Calculated properties

[r2SCAN on HSE06 geometries] hexagonal La2O3 in P-3m1, F on O's site next to a vacancy of O, charge -1, spin 1, on the O site with 6 La at a mean 2.73 Å and the O site with 4 La at a mean 2.39 Å, about Cs symmetry, nucleus: La with 6 O at 2.38 to 2.85 Å, 3.68 Å from the atom with the most spin (remark: hardly checked against measurements for such a metal; the orbital term is left out, and may be large; the isotropic part lacks core polarization): isotropic part of the ¹³⁹La hyperfine tensor = -5.47 MHz, lanthanum-139 axial hyperfine parameter b (with A∥ = a + 2b) = 3.53 MHz